Q: What does r2SCAN+rVV10 give for the (001) surface of Tl2SiTe4 (space group Pnma) (remark: perhaps lowered by a distortion)?
A: The γ_surf is 0.31 J/m^2.

Q: What does r2SCAN meta-GGA give for a (101) slab of monoclinic GdBiFe2O6 (space group Pm, monoclinic) (remark: may be polar)?
A: The γ_surf is 1.05 J/m^2.

Q: What does r2SCAN meta-GGA give for a (310) slab of cubic La3Cu3Bi4 (space group I-43d, cubic) (remark: may be polar)?
A: The γ_surf is 0.94 J/m^2.

Task: estimate the r2SCAN+rVV10 result for the (211) surface of SrCaAlGeO6 (space group F-43m).
Answer: γ_surf 1.55 J/m^2

Q: What does r2SCAN+rVV10 give for the (111) surface of PbSe3 (space group P-421m)?
A: The γ_surf is 0.40 J/m^2.

Q: What does r2SCAN meta-GGA give for a (10-11) slab of hexagonal DyAlB4 (space group P6/mmm, hexagonal)?
A: The γ_surf is 1.96 J/m^2.

Q: What does r2SCAN meta-GGA give for the (110) surface of Co2NiPt (space group P42/mmc)?
A: The γ_surf is 2.38 J/m^2.

Task: estimate the r2SCAN meta-GGA result for a (110) slab of tetragonal YZr2N3 (space group I4/mmm, tetragonal).
Answer: γ_surf 1.34 J/m^2

Task: estimate the r2SCAN meta-GGA result for a (10-1) slab of monoclinic SrCa5O6 (space group C2/m, monoclinic).
Answer: γ_surf 0.74 J/m^2

Task: estimate the r2SCAN+rVV10 result for a (11-20) slab of rhombohedral WTeSe (space group R3m, rhombohedral).
Answer: γ_surf 1.18 J/m^2

Q: What does r2SCAN meta-GGA give for a (11-2) slab of monoclinic Sn3WO6 (space group P2_1/m, monoclinic) (remark: perhaps lowered by a distortion)?
A: The γ_surf is 0.31 J/m^2.

Task: estimate the r2SCAN+rVV10 result for a (100) slab of cubic Ca3PbTe4 (space group Pm-3m, cubic).
Answer: γ_surf 0.43 J/m^2

Q: What does r2SCAN+rVV10 give for the (10-14) surface of Li4MgTe3 (space group R-3m)?
A: The γ_surf is 0.34 J/m^2.

Task: estimate the DFT (PBEsol) result for a (201) slab of orthorhombic V4C3 (space group Cmmm, orthorhombic).
Answer: γ_surf 2.00 J/m^2

Task: estimate the r2SCAN meta-GGA result for a (111) slab of cubic Rb2LiGaF6 (space group Fm-3m, cubic) (remark: perhaps lowered by a distortion).
Answer: γ_surf 0.83 J/m^2

Task: estimate the r2SCAN+rVV10 result for the (312) surface of MgZn4S5 (space group I-4).
Answer: γ_surf 0.70 J/m^2

Q: What does r2SCAN meta-GGA give for a (111) slab of monoclinic Ba2Zn2BrF7 (space group P2_1/m, monoclinic)?
A: The γ_surf is 0.46 J/m^2.

Task: estimate the r2SCAN meta-GGA result for a (331) slab of cubic CoNiBe2 (space group Fm-3m, cubic) (no spin).
Answer: γ_surf 3.36 J/m^2

Task: estimate the r2SCAN+rVV10 result for the (0001) surface of Te7S (space group P3221).
Answer: γ_surf 0.45 J/m^2

Q: What does r2SCAN meta-GGA give for a (102) slab of tetragonal ZnBeS2 (space group I-42d, tetragonal)?
A: The γ_surf is 0.60 J/m^2.

Task: estimate the r2SCAN meta-GGA result for a (001) slab of tetragonal CrMnCo4GaSn (space group P4/mmm, tetragonal).
Answer: γ_surf 2.13 J/m^2

Task: estimate the r2SCAN+rVV10 result for a (201) slab of tetragonal NaBiSe2 (space group P4_12_12, tetragonal).
Answer: γ_surf 0.40 J/m^2

Task: estimate the r2SCAN meta-GGA result for a (111) slab of orthorhombic ZrSnTe3 (space group Fddd, orthorhombic).
Answer: γ_surf 0.17 J/m^2

Q: What does r2SCAN meta-GGA give for the (001) surface of GaAsO4 (space group P21/c)?
A: The γ_surf is 0.94 J/m^2.

Q: What does r2SCAN meta-GGA give for a (0001) slab of rhombohedral GaSiPN4 (space group R-3, rhombohedral)?
A: The γ_surf is 2.39 J/m^2.

Q: What does r2SCAN+rVV10 give for the (01-12) surface of SnPo (space group R3m)?
A: The γ_surf is 0.33 J/m^2.

Q: What does r2SCAN meta-GGA give for the (100) surface of SnO (space group P213)?
A: The γ_surf is 0.45 J/m^2.

Q: What does r2SCAN meta-GGA give for the (10-10) surface of ErHg2 (space group P6/mmm)?
A: The γ_surf is 1.00 J/m^2.

Q: What does r2SCAN+rVV10 give for a (110) slab of orthorhombic Hg3Te2I2 (space group Cmm2, orthorhombic) (remark: may be polar)?
A: The γ_surf is 0.48 J/m^2.

Task: estimate the r2SCAN+rVV10 result for a (10-1) slab of monoclinic K2Ge2Se3 (space group C2/m, monoclinic).
Answer: γ_surf 0.30 J/m^2

Q: What does r2SCAN+rVV10 give for a (112) slab of orthorhombic OF2 (oxygen difluoride) (space group Imm2, orthorhombic)?
A: The γ_surf is 0.10 J/m^2.

Task: estimate the r2SCAN meta-GGA result for a (201) slab of monoclinic Zn3Te2S (space group P2_1, monoclinic).
Answer: γ_surf 0.29 J/m^2